Calculated properties

the study of adsorption in HSE06 (starting from r²SCAN's structures) run on CeNiRh2B [P4mm], (111) surface, slab: large finished: N adsorption energy (HSE06) = -1.72 eV